DFT results

r2SCAN+rVV10 run on 4H-SiC(0001) with a monolayer of H (one on each outermost Si atom), etch step (*C)3Si• + SF6(g) → (*C)3SiF + SF5(g) (the dangling bond taking F from SF6), in-plane cell area of 0.98 nm² (remark: on the hexagonally stacked one of this polytype's two terraces) finished: Si-F distance at the transition state (a bond that the reaction forms) = 2.46 Å, fluorine–sulfur separation in the transition state for the bond that breaks = 1.72 Å, lower bound on the magnitude of the TS imaginary frequency = 369 cm-1
r2SCAN+rVV10 run on Cu(111) clean surface, reaction F* + SiF3* → SiF4 (ligand's removal by a reducing agent's fragment; following SiF4 → SiF3* + F*; the grafted Si is bonded to two Cu of the surface), surface supercell of 0.88 nm² finished: d(Si–F) at the TS (bond formed) = 2.11 Å, TS bond length of the shorter of the two Si–Cu bonds that are cleaved = 2.93 Å, R(Si-Cu) in the transition-state geometry, longer of the two bonds broken = 4.99 Å, length of the shortest of 3 scissile F–Cu bonds in the TS geometry = 2.09 Å, TS bond length r(F–Cu), longest of 3 bonds broken in the reaction = 2.57 Å, lower bound on ν_imag at the transition state = 155 cm-1
r2SCAN+rVV10 run on Ta(110) clean surface, reaction F* + SiF3* → SiF4 (ligand's removal by a reducing agent's fragment; following SiF4 → SiF3* + F*; the grafted Si is bonded to three Ta of the surface), surface supercell of 1.23 nm² finished: d(Si–F) at the TS (bond formed) = 1.90 Å, length of the shortest of 3 scissile Si–Ta bonds in the TS geometry = 2.63 Å, TS bond length r(Si–Ta), longest of 3 bonds broken in the reaction = 3.12 Å, length of the shortest of 5 scissile F–Ta bonds in the TS geometry = 2.08 Å, TS bond length r(F–Ta), longest of 5 bonds broken in the reaction = 3.96 Å, lower bound on ν_imag at the transition state = 99 cm-1
r2SCAN+rVV10 run on amorphous SiO2 surface with 1.4 free OH/nm², etch step (*O)3Si(OH) + HF(g) + NH3(g) → (*O)2SiF(OH) + *OH + NH3(g) (HF breaking the Si-O back bond, with NH3 as the proton's relay), initial coordination shell of the reacting Si: 4 O at 1.62, 1.63, 1.65 and 1.66 Å, scissile bond 1.66 Å, supercell area 1.45 nm² (remark: one patch of a glass that a learned potential made; one site of one small amorphous model; the saddle covers only a later part of the step; the saddle may be that of another motion; the surface is metastable, as it has a lower form) finished: Si-F distance at the transition state (a bond that the reaction forms) = 1.67 Å, N-H distance at the transition state (a bond that the reaction forms) = 1.04 Å, O-H distance at the transition state (a bond that the reaction forms) = 2.21 Å, fluorine–hydrogen separation in the transition state for the bond that breaks = 2.59 Å, nitrogen–hydrogen separation in the transition state for the bond that breaks = 1.03 Å, silicon–oxygen separation in the transition state for the bond that breaks = 1.84 Å